DFT results

We ran TASK on a Si dangling bond (backed by three O) with added O near the interface of SiO2 on Si(110) (4.3 Å into the amorphous SiO2 from interface 2) (remark: one site in one model; one charge is only metastable; a lower structure may be missing; the same calculation in HSE06 missed its lab check) and found that its (0/-1) charge transition level above the Si VBM is -0.42 eV.